When La on Al's site next to interstitial H in α-Al2O3 (space group R-3c) (charge 0, spin 1/2, about C1 symmetry, nucleus: O with 3 Al at 1.82 to 1.94 Å, 1 H at 1.97 Å and 1 La at 2.15 Å, 1.97 Å from the atom with the most spin) is calculated with DD-PBE0 on HSE06 geometries (remark: this charge is never the stable one), the isotropic ¹⁷O HFCC is -51.8 MHz, the axial component of the ¹⁷O hyperfine tensor, (A∥ − A_iso)/2 is -8.60 MHz, the oxygen-17 quadrupole coupling constant (QCC) is 3.79 MHz and the local spin population from Voronoi analysis is 0.048 electrons.